Calculated properties

Task: estimate the r2SCAN molecular dynamics result for the recoil ejection of SiCl3 from the surface of (0001) face of α-quartz SiO2, 9.7 geminal silanols per nm², modified by replacing OH with Cl (9.7 per nm²) (one run with SiCl3 recoiling as a unit at an initial 15.58 eV along the outward normal, bound to the surface by 1 Si–O bond, its Si starting 1.94 Å below the uppermost atom, 1.44 nm² supercell at 0 K).
Answer: normal component of the SiCl3 kinetic energy after 12.5 fs 13.82 eV, normal component of the SiCl3 kinetic energy after 24.04 fs 11.23 eV, normal component of the SiCl3 kinetic energy after 36.37 fs 8.35 eV, normal component of the SiCl3 kinetic energy after 52.99 fs 5.27 eV, normal component of the SiCl3 kinetic energy after 72.79 fs 2.71 eV and normal component of the SiCl3 kinetic energy after 111.79 fs 0.24 eV